monoclinic HfO2 in P21/c, interstitial Rh, net spin 1 μB at charge +4 and 0 μB at charge +3 | HISS + one-dimensional multiphonon theory with HSE06 coupling (remark: an unsure charge correction; the host also self-traps holes; the repulsion is overstated; such values missed their lab check badly, and real capture can be far faster) | direct nonradiative multiphonon hole capture cross section at room temperature, initial charge state +3 2e-22 cm²